Simulation summary

a-InGaZnO4 at a low density of 4.75 g/cm³, metal with a share of the trapped electrons at an O vacancy (charge 0) by r2SCAN ΔSCF (remark: not checked against measurements; a learned potential made the glass; most sites include a lasting rearrangement of the glass) => Zn 2p core-level shift (CLS) averaged over 7 Zn sites and referenced to the mean Zn binding energy in the defect-free film -0.02 eV, lowest shift in Zn 2p core-electron binding energy (ΔCEBE) among 7 zinc sites, measured from the zinc mean in the defect-free film -0.74 eV, shift in Zn 2p core-electron binding energy (ΔCEBE) from the Zn average of the film without defects, maximum of 7 zinc sites 0.50 eV, 1-sigma scatter of the Zn 2p core-electron binding energy shift (ΔCEBE) across 7 sites where the atom concerned is zinc 0.42 eV, Zn 2p XPS binding-energy shift from the element's average in the defect-free film (mean over the 4 sites 2-fold coordinated by O) 0.22 eV, Zn 2p XPS binding-energy shift from the element's average in the defect-free film (mean over the 3 sites 3-fold coordinated by O) -0.34 eV
α-cristobalite SiO2(101) slab bearing 4.9 single silanols (≡Si-OH) per square nanometer of surface, band of the O-H stretch of OH bonded to Si (4 modes per cell), 1.6 nm² per periodic cell by PBEsol (remark: not checked against measurements) => IR intensity per cell from the dynamic dipole normal to the surface 4.5 km/mol
NH2/NH-terminated β-Si3N4(0001) (6.0 NH2/nm², 6.0 NH/nm²), etch step (*N)2SnF2 + HCl(g) → (*N)SnClF2 + *NH (HCl breaking the Sn-N back bond; once the site has reacted with 1 HF; Sn in place of the reacting Si atom; the site also has a dative bond to *NH2), A_cell = 1.50 nm² by transition-state theory on HSE06-D3(BJ)//r2SCAN+rVV10 (remark: r2SCAN+rVV10 missed its lab check on barriers; a higher saddle may lie on the way) => log₁₀[r(1 Torr, 250 °C)/s⁻¹] for reaction from the gas phase (r per free site) -17.0, log₁₀[r(1 Torr, 600 °C)/s⁻¹] for reaction from the gas phase (r per free site) -9.4
RuH2 adsorbed on the Ru (0001) facet by RPBE//rev-vdW-DF2 (remark: the same calculation in rev-vdW-DF2 missed its lab check) => energy of formation from Ru(s) and H2(g) 0.65 eV